Relaxed structures from a DFT study of interstitial H near the interface of amorphous HfO2 on monolayer WS2

They can include metastable forms and reference structures, such as a clean host or a free molecule. Learned potentials proposed many of the starting structures, and made any amorphous part.

A periodic cell (H9Hf46O96S32W16, charge +1), relaxed in r2SCAN+rVV10:
199
Lattice="12.6808 0 0 0 10.9819 0 0 0 19.6542" pbc="T T T"
S 1.51 1.298 1.541
S 7.812 1.296 1.508
S 11.019 1.3 1.521
S 6.231 4.045 1.534
S 9.431 4.03 1.507
S 12.62 4.034 1.526
S 7.821 6.789 1.514
S 11.026 6.774 1.49
S 3.101 9.545 1.548
S 9.433 9.546 1.515
S 12.624 9.535 1.5
S 4.653 1.302 1.558
S 3.088 4.039 1.577
S 1.531 6.782 1.565
S 4.648 6.801 1.577
S 6.242 9.542 1.562
W 11.033 8.609 3.049
W 3.079 0.383 3.124
W 6.248 0.389 3.111
W 9.414 0.391 3.067
W 12.597 0.37 3.084
W 1.498 3.12 3.125
W 4.673 3.126 3.129
W 7.836 3.131 3.068
W 11.017 3.134 3.082
W 3.094 5.869 3.142
W 6.255 5.877 3.102
W 9.423 5.873 3.054
W 12.6 5.866 3.086
W 1.509 8.623 3.095
W 4.67 8.624 3.131
W 7.84 8.615 3.082
S 7.842 1.313 4.646
S 10.985 1.296 4.635
S 9.423 4.052 4.631
S 7.858 6.789 4.642
S 10.995 6.783 4.611
S 9.446 9.518 4.6
S 12.595 9.517 4.632
S 1.466 1.277 4.667
S 4.668 1.295 4.692
S 3.089 4.036 4.705
S 6.279 4.047 4.663
S 12.584 4.052 4.661
S 1.489 6.792 4.675
S 4.69 6.788 4.692
S 3.075 9.529 4.686
S 6.275 9.535 4.68
H 8.992 10.092 6.715
H 11.18 7.448 7.039
O 2.433 2.058 7.242
H 8.97 3.413 7.178
O 11.834 10.66 7.283
O 11.997 2.586 7.353
H 6.252 5.437 7.426
O 12.068 7.526 7.409
O 9.086 10.791 7.372
Hf 10.664 1.2 7.569
O 1.532 4.779 7.622
O 6.659 6.313 7.553
O 3.581 6.644 7.61
O 5.282 3.893 7.788
O 4.252 9.816 7.835
O 8.889 2.817 7.943
O 1.85 9.798 7.988
Hf 3.545 4.751 8.25
Hf 3.047 0.544 8.341
O 5.118 1.108 8.279
Hf 0.982 2.871 8.35
O 10.977 4.985 8.379
Hf 12.597 9.303 8.438
O 7.511 8.982 8.5
Hf 0.058 5.84 8.588
Hf 3.196 8.236 8.636
Hf 6.538 2.601 8.663
Hf 5.924 10.217 8.866
O 1.246 7.527 9.082
O 7.445 0.686 9.277
O 0.974 1.135 9.318
Hf 7.152 7.047 9.264
O 9.064 6.447 9.442
O 10.646 8.864 9.447
Hf 9.035 10.071 9.436
O 10.41 0.732 9.47
O 2.94 3.213 9.573
O 7.423 4.417 9.57
Hf 9.555 4.415 9.636
O 5.24 8.102 9.576
O 0.586 4.276 9.956
O 3.623 5.591 10.134
O 3.105 0.217 10.347
O 0.392 9.714 10.395
O 5.897 2.551 10.531
O 12.122 6.563 10.461
O 11.074 3.211 10.616
O 3 8.33 10.776
O 5.731 10.581 10.807
O 8.378 8.555 10.883
Hf 10.153 7.376 10.969
O 8.496 2.668 11.05
O 6.435 6.233 11.097
Hf 1.106 0.544 11.209
Hf 0.828 7.936 11.203
Hf 10.251 1.585 11.345
Hf 4.558 6.992 11.283
Hf 2.821 4.037 11.401
O 10.193 5.358 11.408
O 8.81 10.943 11.352
Hf 7.037 1.082 11.457
Hf 6.779 4.178 11.551
Hf 12.137 4.711 11.661
Hf 3.973 10.2 11.868
O 1.446 5.514 11.973
O 1.724 2.336 12.118
O 11.989 0.783 12.242
O 11.589 8.275 12.17
O 4.785 4.259 12.253
O 5.158 8.608 12.517
O 2.021 10.287 12.533
Hf 8.211 9.321 12.797
O 8.138 4.684 13.029
O 9.221 7.418 13.017
O 4.471 0.625 13.098
O 6.759 2.462 13.071
O 3.687 6.567 13.101
O 1.46 7.937 13.07
O 7.076 10.901 13.238
O 9.75 1.699 13.326
O 12.273 3.62 13.414
O 12.131 6.164 13.617
O 9.922 9.844 13.55
O 2.697 4.082 13.705
Hf 1.75 6.122 14.004
Hf 11.016 7.945 14.103
Hf 11.131 0.373 14.167
Hf 1.278 2.628 14.165
O 5.97 5.957 14.155
Hf 8.464 3.02 14.282
Hf 4.935 7.729 14.34
Hf 4.594 4.466 14.361
Hf 7.992 6.298 14.376
O 7.106 8.331 14.419
Hf 1.57 9.497 14.41
Hf 5.819 0.899 14.497
O 12.205 9.59 14.649
O 1.661 0.592 14.714
O 3.517 9.131 14.905
Hf 11.499 4.82 15.141
O 9.914 6.17 15.131
O 4.691 2.542 15.157
O 12.392 1.818 15.385
O 10.132 3.298 15.44
O 0.889 4.696 15.406
O 3.505 5.922 15.42
O 1.383 7.566 15.42
O 7.771 4.537 15.501
O 7.443 1.819 15.576
O 10.113 0.586 15.828
O 5.635 10.326 15.762
O 9.696 8.777 15.91
O 2.184 2.68 16.183
O 11.87 6.8 16.22
O 5.213 7.774 16.394
O 7.815 6.917 16.475
O 5.311 4.51 16.634
Hf 7.08 8.9 16.595
O 1.596 9.738 16.707
Hf 1.216 0.8 16.756
Hf 3.846 9.569 16.894
Hf 11.114 2.16 17.036
Hf 4.153 2.634 17.107
O 11.701 4.205 17.144
Hf 10.048 7.172 17.086
Hf 0.653 7.894 17.207
O 7.986 10.567 17.223
O 3.305 0.596 17.298
Hf 1.089 4.081 17.349
Hf 7.263 5.044 17.344
Hf 4.06 6.154 17.349
O 12.005 0.2 17.43
Hf 10.16 10.259 17.393
Hf 7.638 1.576 17.547
O 2.936 7.814 17.773
O 11.459 8.562 17.92
O 5.695 1.759 17.953
O 0.447 2.329 18.032
O 3.1 4.37 17.97
O 9.679 1.285 18.209
O 7.926 3.434 18.162
O 0.897 6.059 18.24
O 5.59 9.336 18.188
O 9.163 5.703 18.265
O 8.8 8.519 18.268
O 5.813 6.133 18.532
H 9.591 4.941 18.672
H 5.814 10.093 18.744
H 1.42 6.183 19.05
H 6.02 6.935 19.029
H 8.659 8.309 19.198

A periodic cell (H9Hf46O96S32W16, charge +1), relaxed in r2SCAN+rVV10:
199
Lattice="12.6808 0 0 0 10.9819 0 0 0 19.6542" pbc="T T T"
S 7.598 1.292 1.532
S 6.009 4.035 1.531
S 9.209 4.028 1.534
S 1.281 6.788 1.54
S 7.605 6.792 1.52
S 10.794 6.782 1.514
S 12.383 9.545 1.536
S 1.265 1.282 1.611
S 4.421 1.292 1.564
S 10.793 1.297 1.573
S 2.843 4.027 1.573
S 12.386 4.027 1.552
S 4.418 6.797 1.558
S 2.863 9.546 1.557
S 6.014 9.54 1.564
S 9.198 9.553 1.564
W 2.857 0.375 3.149
W 6.019 0.385 3.12
W 9.182 0.394 3.112
W 12.363 0.363 3.142
W 4.441 3.124 3.123
W 7.606 3.129 3.087
W 10.79 3.138 3.12
W 2.856 5.869 3.12
W 6.026 5.872 3.091
W 9.193 5.874 3.075
W 12.375 5.872 3.097
W 1.278 8.613 3.107
W 4.439 8.619 3.125
W 7.6 8.611 3.099
W 10.801 8.608 3.084
W 1.27 3.123 3.154
S 7.615 6.782 4.649
S 10.769 6.778 4.638
S 9.2 9.507 4.629
S 1.253 1.278 4.708
S 4.446 1.299 4.7
S 7.598 1.313 4.674
S 10.756 1.302 4.681
S 2.872 4.049 4.701
S 6.039 4.051 4.66
S 9.184 4.058 4.656
S 12.363 4.068 4.686
S 1.273 6.784 4.676
S 4.455 6.779 4.673
S 2.854 9.514 4.695
S 6.033 9.529 4.688
S 12.372 9.498 4.664
H 8.979 10.132 6.704
H 11.216 7.473 7.024
O 2.472 2.091 7.232
H 8.993 3.438 7.16
O 12.033 2.611 7.34
O 11.88 10.7 7.28
H 6.261 5.462 7.427
O 12.105 7.553 7.391
O 9.126 10.815 7.369
O 6.674 6.335 7.55
Hf 10.696 1.23 7.554
O 1.571 4.804 7.619
O 3.616 6.661 7.635
O 5.306 3.92 7.791
O 4.29 9.838 7.816
O 8.921 2.85 7.933
O 1.889 9.823 7.974
Hf 3.084 0.57 8.323
O 5.153 1.135 8.264
Hf 1.015 2.896 8.343
Hf 3.573 4.767 8.277
O 11.005 5.022 8.352
Hf 12.637 9.331 8.422
O 7.548 9.007 8.48
Hf 0.093 5.866 8.576
Hf 3.237 8.265 8.635
Hf 6.571 2.634 8.654
Hf 5.961 10.243 8.845
O 1.284 7.555 9.075
O 7.478 0.716 9.261
O 1.022 1.153 9.3
Hf 7.185 7.073 9.252
O 9.101 6.472 9.422
O 10.686 8.883 9.427
Hf 9.077 10.092 9.416
O 10.443 0.754 9.455
O 2.967 3.236 9.593
Hf 9.59 4.442 9.609
O 7.457 4.451 9.558
O 5.281 8.127 9.571
O 0.588 4.296 9.922
O 3.675 5.6 10.164
O 3.15 0.229 10.33
O 0.433 9.742 10.377
O 5.931 2.586 10.522
O 12.179 6.578 10.462
O 11.106 3.229 10.585
O 3.047 8.343 10.773
O 5.769 10.6 10.785
Hf 10.198 7.39 10.939
O 8.422 8.572 10.861
O 8.532 2.701 11.027
O 6.485 6.266 11.09
Hf 1.16 0.572 11.19
Hf 0.878 7.972 11.189
Hf 10.274 1.616 11.318
Hf 4.61 7.016 11.291
O 8.845 10.97 11.327
Hf 7.07 1.106 11.424
Hf 2.919 4.045 11.444
O 10.243 5.377 11.388
Hf 6.827 4.213 11.55
Hf 12.182 4.704 11.637
Hf 4.017 10.219 11.86
O 1.486 5.487 11.991
O 1.771 2.355 12.109
O 11.635 8.295 12.134
O 12.022 0.814 12.193
O 4.867 4.284 12.28
O 5.223 8.636 12.51
O 2.057 10.287 12.503
Hf 8.233 9.339 12.765
O 8.193 4.732 13.03
O 9.272 7.436 13.002
O 4.52 0.667 13.059
O 6.837 2.486 13.056
O 3.753 6.574 13.12
O 1.517 7.932 13.059
O 7.117 10.924 13.192
O 9.807 1.769 13.319
O 12.32 3.656 13.415
O 9.939 9.881 13.511
O 2.773 4.084 13.707
O 12.194 6.216 13.74
Hf 1.792 6.126 14.002
Hf 11.194 0.408 14.099
Hf 11.035 8.021 14.051
Hf 1.324 2.652 14.156
O 6.052 5.996 14.167
Hf 8.502 3.072 14.257
Hf 5.004 7.756 14.341
Hf 4.65 4.527 14.435
Hf 8.08 6.336 14.409
O 7.19 8.356 14.418
Hf 1.599 9.508 14.393
Hf 5.878 0.936 14.452
O 12.247 9.664 14.543
O 1.726 0.603 14.67
O 3.534 9.098 14.863
O 4.783 2.563 15.149
Hf 11.618 4.867 15.236
O 10.06 6.27 15.178
O 12.426 1.779 15.368
O 0.977 4.653 15.392
O 1.238 7.575 15.41
O 10.193 3.386 15.455
O 7.875 4.591 15.512
O 3.48 5.954 15.451
O 7.518 1.837 15.556
O 5.702 10.331 15.668
O 10.17 0.53 15.786
O 9.987 8.753 15.889
O 2.236 2.653 16.131
O 5.248 7.807 16.384
O 5.358 4.61 16.546
O 7.893 6.982 16.509
Hf 7.075 8.917 16.574
O 1.615 9.748 16.646
Hf 1.282 0.769 16.713
O 12 6.356 16.745
Hf 3.918 9.581 16.844
Hf 10.983 2.129 16.919
Hf 4.221 2.501 17.102
O 8.095 10.52 17.146
O 3.38 0.565 17.217
Hf 10.2 7.16 17.153
O 12.004 3.811 17.317
Hf 7.246 5.097 17.336
Hf 0.875 7.774 17.294
Hf 1.329 4.096 17.355
Hf 3.91 6.106 17.43
Hf 10.284 10.225 17.371
Hf 7.669 1.542 17.524
O 12.076 0.422 17.557
O 3.064 8.009 17.808
O 1.754 5.986 17.875
O 11.686 8.604 17.859
O 5.753 1.617 17.983
O 3.37 4.113 18.012
O 7.88 3.431 18.091
O 5.662 9.457 18.145
O 9.666 1.262 18.192
O 9.207 5.681 18.245
O 9.073 8.571 18.317
O 1.304 2.202 18.352
O 5.749 6.126 18.541
H 5.85 10.294 18.592
H 9.583 4.926 18.713
H 0.805 1.962 19.142
H 5.941 6.884 19.107
H 8.981 8.477 19.271

A periodic cell (H9Hf46O96S32W16, charge +1), relaxed in r2SCAN+rVV10:
199
Lattice="12.6808 0 0 0 10.9819 0 0 0 19.6542" pbc="T T T"
H 2.393 6.18 1.204
S 1.17 6.929 1.405
S 1.318 1.35 1.534
S 7.643 1.349 1.517
S 4.48 1.35 1.541
S 10.83 1.355 1.538
S 2.898 4.044 1.544
S 6.062 4.091 1.515
S 9.243 4.078 1.516
S 12.415 4.066 1.509
S 7.647 6.842 1.504
S 10.805 6.827 1.482
S 4.506 6.875 1.54
S 2.927 9.619 1.517
S 6.067 9.601 1.548
S 9.243 9.609 1.527
S 12.419 9.621 1.488
W 10.849 8.662 3.045
W 2.896 0.443 3.11
W 6.067 0.442 3.106
W 9.232 0.446 3.086
W 12.416 0.431 3.092
W 1.308 3.174 3.111
W 4.493 3.179 3.104
W 7.65 3.182 3.076
W 10.831 3.188 3.093
W 2.898 5.928 3.077
W 6.075 5.925 3.08
W 9.231 5.923 3.06
W 12.402 5.907 3.053
W 1.331 8.692 3.055
W 4.484 8.684 3.106
W 7.651 8.665 3.079
S 9.234 4.107 4.643
S 1.306 6.847 4.612
S 4.483 6.831 4.65
S 7.66 6.839 4.639
S 10.821 6.833 4.606
S 9.26 9.558 4.6
S 12.426 9.562 4.62
S 1.295 1.341 4.67
S 10.811 1.349 4.652
S 4.484 1.355 4.679
S 7.652 1.362 4.66
S 2.909 4.113 4.665
S 6.08 4.106 4.652
S 12.409 4.119 4.657
S 2.889 9.58 4.663
S 6.081 9.584 4.671
H 9.031 10.102 6.721
H 11.17 7.436 7.107
O 2.473 2.04 7.211
H 9.029 3.418 7.184
O 12.054 2.578 7.313
O 11.875 10.657 7.261
O 12.092 7.518 7.381
O 9.132 10.808 7.369
H 6.284 5.433 7.453
Hf 10.716 1.202 7.588
O 1.584 4.775 7.607
O 6.696 6.31 7.552
O 3.625 6.638 7.622
O 5.316 3.889 7.787
O 4.297 9.804 7.82
O 8.945 2.811 7.939
O 1.893 9.789 7.966
Hf 3.087 0.533 8.329
O 5.158 1.104 8.266
Hf 1.03 2.864 8.339
Hf 3.587 4.745 8.283
O 11 4.99 8.35
Hf 12.638 9.294 8.422
O 7.554 8.981 8.486
Hf 0.094 5.827 8.581
Hf 3.244 8.231 8.645
Hf 6.576 2.601 8.675
Hf 5.966 10.214 8.862
O 1.283 7.524 9.061
O 7.488 0.688 9.265
O 1.023 1.125 9.3
Hf 7.191 7.046 9.272
O 9.103 6.44 9.434
O 10.688 8.848 9.419
Hf 9.083 10.063 9.431
O 10.473 0.713 9.476
O 2.968 3.203 9.575
O 7.461 4.416 9.567
Hf 9.595 4.407 9.628
O 5.284 8.095 9.583
O 0.583 4.265 9.906
O 3.695 5.563 10.161
O 3.152 0.191 10.331
O 0.431 9.71 10.37
O 5.932 2.553 10.536
O 12.178 6.552 10.459
O 11.112 3.195 10.591
O 3.045 8.296 10.777
O 5.776 10.581 10.794
O 8.428 8.545 10.865
O 8.545 2.667 11.029
Hf 10.201 7.357 10.959
O 6.491 6.237 11.107
Hf 1.151 0.534 11.2
Hf 0.871 7.942 11.191
Hf 10.298 1.581 11.35
Hf 4.607 6.978 11.317
O 8.863 10.938 11.337
Hf 7.088 1.079 11.446
Hf 2.931 4 11.446
O 10.244 5.343 11.396
Hf 6.837 4.177 11.57
Hf 12.19 4.679 11.648
Hf 4.024 10.197 11.872
O 1.511 5.443 11.969
O 1.78 2.316 12.099
O 11.628 8.274 12.145
O 12.035 0.772 12.227
O 4.873 4.276 12.287
O 5.23 8.613 12.5
O 2.06 10.255 12.504
Hf 8.256 9.308 12.781
O 9.275 7.404 13.008
O 1.505 7.897 13.05
O 4.53 0.643 13.067
O 6.848 2.452 13.059
O 8.189 4.695 13.053
O 3.757 6.567 13.163
O 7.127 10.888 13.202
O 9.801 1.709 13.328
O 12.301 3.588 13.384
O 9.95 9.842 13.549
O 2.784 4.035 13.688
O 12.191 6.161 13.657
Hf 1.792 6.083 13.999
Hf 11.06 7.951 14.078
Hf 11.178 0.372 14.166
Hf 1.331 2.607 14.155
O 6.023 5.97 14.216
Hf 8.534 3.036 14.303
Hf 8.057 6.301 14.412
Hf 5.032 7.768 14.35
O 7.19 8.335 14.416
Hf 1.612 9.466 14.398
Hf 5.894 0.908 14.466
Hf 4.643 4.48 14.45
O 12.253 9.595 14.585
O 1.72 0.56 14.689
O 3.567 9.122 14.856
O 4.795 2.527 15.157
Hf 11.568 4.794 15.18
O 9.998 6.185 15.152
O 0.945 4.58 15.337
O 12.448 1.778 15.376
O 1.397 7.544 15.395
O 10.187 3.288 15.487
O 7.819 4.548 15.539
O 3.437 5.824 15.494
O 7.523 1.808 15.558
O 5.716 10.319 15.697
O 10.184 0.558 15.844
O 9.918 8.733 15.909
O 2.277 2.617 16.131
O 11.994 6.586 16.4
O 5.25 7.81 16.385
O 7.858 6.951 16.501
O 5.298 4.524 16.634
Hf 7.096 8.916 16.598
Hf 1.289 0.742 16.738
O 1.653 9.689 16.666
Hf 3.905 9.531 16.866
Hf 11.225 2.116 17.061
Hf 4.243 2.486 17.121
Hf 10.175 7.125 17.122
O 11.833 4.12 17.181
O 8.082 10.545 17.21
O 3.351 0.552 17.327
Hf 1.235 4.011 17.305
Hf 7.203 5.094 17.35
Hf 0.834 7.75 17.252
O 12.076 0.147 17.446
Hf 10.264 10.2 17.381
Hf 7.751 1.582 17.523
Hf 3.822 6.012 17.452
O 3.08 7.934 17.84
O 1.629 5.949 17.899
O 5.807 1.594 17.955
O 0.559 2.245 18.04
O 11.616 8.47 17.967
O 3.26 4.028 18.085
O 9.749 1.312 18.228
O 7.823 3.464 18.184
O 5.667 9.439 18.171
O 9.183 5.679 18.263
O 8.966 8.519 18.285
O 5.681 6.152 18.549
H 5.868 10.314 18.54
H 9.562 4.863 18.611
H 5.843 7.041 18.893
H 8.843 8.323 19.218

A periodic cell (H9Hf46O96S32W16, charge -1), relaxed in r2SCAN+rVV10:
199
Lattice="12.6808 0 0 0 10.9819 0 0 0 19.6542" pbc="T T T"
S 7.689 1.328 1.299
S 1.421 1.324 1.519
S 4.574 1.326 1.542
S 10.907 1.297 1.55
S 9.337 4.048 1.505
S 12.515 4.045 1.52
S 6.168 4.065 1.523
S 1.439 6.793 1.549
S 4.566 6.831 1.541
S 7.748 6.84 1.484
S 10.938 6.79 1.462
S 3.018 9.568 1.52
S 6.162 9.598 1.542
S 9.373 9.618 1.516
S 12.558 9.552 1.481
S 2.997 4.059 1.555
W 7.749 3.028 3.048
W 9.328 5.924 3.038
W 10.995 8.611 3.031
W 2.979 0.4 3.1
W 12.546 0.363 3.073
W 6.26 0.487 3.078
W 9.142 0.53 3.051
W 1.409 3.143 3.111
W 4.586 3.156 3.101
W 10.92 3.15 3.084
W 3.017 5.888 3.114
W 6.186 5.932 3.07
W 12.5 5.883 3.073
W 1.435 8.64 3.074
W 4.575 8.653 3.1
W 7.763 8.659 3.052
S 9.372 9.593 4.546
S 10.867 1.285 4.622
S 6.21 4.073 4.618
S 9.308 4.073 4.616
S 1.411 6.805 4.649
S 7.773 6.847 4.618
S 10.902 6.806 4.61
S 12.535 9.527 4.618
S 6.195 9.591 4.641
S 1.387 1.303 4.659
S 4.597 1.318 4.65
S 3.013 4.063 4.683
S 12.49 4.07 4.651
S 4.614 6.818 4.661
S 3 9.55 4.662
S 7.711 1.369 4.799
H 8.954 10.075 6.669
H 11.349 7.438 6.838
H 8.93 3.379 7.152
O 2.45 2.059 7.275
O 11.878 10.668 7.308
O 11.989 2.576 7.4
H 6.257 5.422 7.395
O 12.136 7.517 7.397
O 9.123 10.707 7.381
Hf 10.658 1.18 7.487
O 1.539 4.758 7.643
O 6.653 6.292 7.573
O 3.591 6.616 7.644
O 5.291 3.867 7.811
O 4.264 9.793 7.851
O 8.883 2.828 7.955
O 1.867 9.779 8.014
Hf 3.062 0.53 8.346
O 5.126 1.089 8.299
Hf 3.552 4.719 8.256
Hf 0.983 2.853 8.366
O 10.995 4.977 8.391
Hf 12.612 9.291 8.439
O 7.517 8.949 8.518
Hf 0.072 5.831 8.586
Hf 6.557 2.579 8.655
Hf 3.21 8.217 8.65
Hf 5.94 10.196 8.867
O 1.263 7.504 9.111
O 7.456 0.658 9.272
O 1.001 1.118 9.335
Hf 7.162 7.014 9.274
O 10.387 0.737 9.426
O 9.078 6.427 9.447
Hf 9.056 10.048 9.418
O 10.672 8.845 9.46
O 2.957 3.197 9.601
O 7.43 4.412 9.585
Hf 9.565 4.394 9.625
O 5.253 8.076 9.59
O 0.602 4.26 9.972
O 3.642 5.569 10.151
O 3.129 0.2 10.358
O 0.412 9.697 10.406
O 5.921 2.527 10.534
O 12.133 6.544 10.466
O 11.086 3.197 10.616
O 3.017 8.314 10.791
O 5.753 10.553 10.813
O 8.397 8.53 10.893
O 8.509 2.645 11.036
Hf 10.167 7.356 10.974
O 6.45 6.214 11.12
Hf 1.13 0.525 11.217
Hf 0.837 7.918 11.212
Hf 10.261 1.56 11.314
Hf 4.574 6.974 11.292
O 8.823 10.919 11.346
Hf 2.839 4.027 11.416
O 10.203 5.339 11.412
Hf 7.054 1.058 11.458
Hf 6.797 4.152 11.562
Hf 12.146 4.695 11.66
Hf 3.996 10.184 11.878
O 1.456 5.504 11.985
O 1.747 2.315 12.134
O 12.001 0.769 12.221
O 11.602 8.254 12.177
O 4.804 4.229 12.27
O 5.176 8.59 12.528
O 2.045 10.272 12.545
Hf 8.223 9.299 12.801
O 8.154 4.652 13.04
O 9.237 7.397 13.027
O 4.503 0.599 13.111
O 6.785 2.43 13.079
O 3.701 6.546 13.108
O 1.481 7.924 13.077
O 7.098 10.88 13.249
O 9.762 1.685 13.306
O 12.295 3.61 13.416
O 9.936 9.827 13.54
O 12.148 6.155 13.634
O 2.708 4.074 13.718
Hf 1.76 6.109 14.015
Hf 11.143 0.365 14.148
Hf 11.025 7.933 14.118
Hf 1.295 2.614 14.175
O 5.986 5.942 14.154
Hf 8.471 2.98 14.312
Hf 4.606 4.459 14.382
Hf 8.01 6.275 14.381
Hf 4.948 7.71 14.351
O 7.121 8.309 14.43
Hf 1.584 9.481 14.419
Hf 5.849 0.881 14.522
O 12.222 9.584 14.631
O 1.679 0.577 14.716
O 3.527 9.108 14.917
Hf 11.514 4.802 15.149
O 9.932 6.146 15.141
O 4.698 2.521 15.15
O 12.404 1.803 15.376
O 10.152 3.277 15.432
O 0.904 4.685 15.42
O 3.512 5.924 15.428
O 1.378 7.555 15.426
O 7.781 4.52 15.498
O 7.452 1.796 15.622
O 10.135 0.566 15.807
O 5.635 10.3 15.77
O 9.764 8.734 15.886
O 2.186 2.665 16.183
O 11.89 6.758 16.248
O 5.225 7.746 16.396
O 7.839 6.897 16.481
O 5.317 4.505 16.597
Hf 7.081 8.869 16.626
O 1.607 9.723 16.71
Hf 1.227 0.784 16.756
Hf 3.86 9.561 16.908
Hf 11.12 2.136 17.034
Hf 4.156 2.631 17.104
O 11.709 4.178 17.143
Hf 10.072 7.149 17.106
Hf 0.672 7.87 17.227
O 8.011 10.545 17.151
O 3.314 0.582 17.289
Hf 7.287 5.017 17.348
O 12.021 0.177 17.408
Hf 1.093 4.065 17.364
Hf 4.071 6.143 17.368
Hf 10.178 10.237 17.377
Hf 7.632 1.526 17.639
O 2.945 7.803 17.766
O 11.484 8.545 17.918
O 5.683 1.778 17.953
O 0.451 2.306 18.023
O 3.114 4.354 17.954
O 7.99 3.399 18.1
O 9.702 1.234 18.192
O 0.916 6.036 18.248
O 8.828 8.525 18.249
O 5.599 9.301 18.184
O 9.161 5.687 18.269
O 5.824 6.059 18.525
H 9.562 4.98 18.791
H 5.809 9.9 18.915
H 1.343 6.159 19.118
H 6.02 6.693 19.227
H 8.733 8.443 19.208
